{"compound": "MoRu2Ni2Al4", "space_group": "P3m1", "method": "rSCAN", "DOS within ~0.2 eV of EF [states/eV per atom]": 0.702}